a-HfO<sub>2</sub> (6.7 OH/nm²), surface Hf atom (bonded to 6 O, and to N of the adsorbate; 3.1 Å below the adsorbate-free surface's top heavy atom) beside intact adsorbed benzotriazole, coverage 0.84 per nm² by HSE06 ΔSCF on r2SCAN+rVV10 geometries (remark: its lab check passed, but had no case like this; one small patch, and a learned potential made the glass; its calibration, in a metal, may not carry over; less sure for a transition metal in a compound) => hafnium 4f7/2 ionisation energy referred to the adsorbate-free surface's vacuum level after calibration against a single measured line 20.84 eV